formula  symmetry  system  method  remark  result
cubic Y2O3  Ia-3  F on O's site next to Hf on Y's site, in its lowest form at each charge  hybrid DFT (HSE06)  the pair may not be bound; its two charges lie on unlike sites or axes; not checked against measurements  thermodynamic transition level ε(+2/0) relative to the valence band maximum at a hydrostatic volumetric strain of -1.5% 4.680 eV; thermodynamic transition level ε(+2/0) relative to the valence band maximum at a hydrostatic volumetric strain of +1.5% 4.647 eV; ε(+2/0) − E$_{VBM}$ at -2% (001) biaxial strain, lowest-energy orientation 4.663 eV; ε(+2/0) − E$_{VBM}$ at +2% (001) biaxial strain, lowest-energy orientation 4.583 eV; CTL (+2/0) from the valence band edge at -1% strain, [110] uniaxial loading, most favourable orientation 4.653 eV; CTL (+2/0) from the valence band edge at +1% strain, [110] uniaxial loading, most favourable orientation 4.649 eV
silicon (Si)  -  Zn–Co complex (Zn$_{Si}$–Co$_{i}$), lowest formation energy configuration for each q  hybrid DFT (HSE06)  the spin is unsure  thermodynamic transition level ε(0/-1) relative to the valence band maximum at a hydrostatic volumetric strain of -1.5% 0.378 eV; thermodynamic transition level ε(0/-1) relative to the valence band maximum at a hydrostatic volumetric strain of +1.5% 0.389 eV; ε(0/-1) − E$_{VBM}$ at -2% (001) biaxial strain, lowest-energy orientation 0.367 eV; ε(0/-1) − E$_{VBM}$ at +2% (001) biaxial strain, lowest-energy orientation 0.295 eV; CTL (0/-1) from the valence band edge at -1% strain, [110] uniaxial loading, most favourable orientation 0.362 eV; CTL (0/-1) from the valence band edge at +1% strain, [110] uniaxial loading, most favourable orientation 0.366 eV
diamond (carbon)  -  Mg–O complex (MgC–OC), lowest formation energy configuration for each q  hybrid DFT (HSE06)  -  thermodynamic transition level ε(-1/-2) relative to the valence band maximum at a hydrostatic volumetric strain of -1.5% 3.966 eV; thermodynamic transition level ε(-1/-2) relative to the valence band maximum at a hydrostatic volumetric strain of +1.5% 3.952 eV; ε(-1/-2) − E$_{VBM}$ at -2% (001) biaxial strain, lowest-energy orientation 3.635 eV; ε(-1/-2) − E$_{VBM}$ at +2% (001) biaxial strain, lowest-energy orientation 3.599 eV; CTL (-1/-2) from the valence band edge at -1% strain, [110] uniaxial loading, most favourable orientation 3.841 eV; CTL (-1/-2) from the valence band edge at +1% strain, [110] uniaxial loading, most favourable orientation 3.857 eV
4H-SiC  P63mc  F on C's site next to Sc on Si's site, in its lowest form at each charge  hybrid DFT (HSE06)  its two charges lie on unlike sites or axes; not checked against measurements  thermodynamic transition level ε(+1/0) relative to the valence band maximum at a hydrostatic volumetric strain of -1.5% 1.622 eV; thermodynamic transition level ε(+1/0) relative to the valence band maximum at a hydrostatic volumetric strain of +1.5% 1.570 eV; defect level E(+1/0) − E$_v$, (001) biaxial strain of +2% 1.820 eV; CTL (+1/0) from the valence band edge at -1% strain, [100] uniaxial loading, most favourable orientation 1.408 eV; CTL (+1/0) from the valence band edge at +1% strain, [100] uniaxial loading, most favourable orientation 1.610 eV
wurtzite ZnO  P63mc  Ag on Zn's site next to Sn on Zn's site, in its lowest form at each charge  hybrid DFT (HSE06)  not checked against measurements  thermodynamic transition level ε(+2/+1) relative to the valence band maximum at a hydrostatic volumetric strain of -1.5% 0.391 eV; thermodynamic transition level ε(+2/+1) relative to the valence band maximum at a hydrostatic volumetric strain of +1.5% 0.426 eV; defect level E(+2/+1) − E$_v$, (001) biaxial strain of -2% 0.422 eV; defect level E(+2/+1) − E$_v$, (001) biaxial strain of +2% 0.400 eV; CTL (+2/+1) from the valence band edge at -1% strain, [100] uniaxial loading, most favourable orientation 0.409 eV; CTL (+2/+1) from the valence band edge at +1% strain, [100] uniaxial loading, most favourable orientation 0.416 eV
α-quartz silica  P3$_2$21, trigonal  Sn–O complex (Sn$_{Si}$–O$_{i}$), lowest formation energy configuration for each q  hybrid DFT (HSE06)  the supercell may bias an open shell's anisotropy; not checked against measurements  thermodynamic transition level ε(+1/0) relative to the valence band maximum at a hydrostatic volumetric strain of -1.5% 1.756 eV; thermodynamic transition level ε(+1/0) relative to the valence band maximum at a hydrostatic volumetric strain of +1.5% 1.736 eV; defect level E(+1/0) − E$_v$, (001) biaxial strain of -2% 1.705 eV; defect level E(+1/0) − E$_v$, (001) biaxial strain of +2% 1.725 eV; CTL (+1/0) from the valence band edge at -1% strain, [100] uniaxial loading, most favourable orientation 1.793 eV; CTL (+1/0) from the valence band edge at +1% strain, [100] uniaxial loading, most favourable orientation 1.767 eV